DFT-PBEsol predicts that GdTaO4 (space group P2/c) (+1% biaxial strain in the (001) plane) has a longest Gd bond length in the first coordination shell of 2.562 Å and a strain along the (001) plane normal of -0.712 %.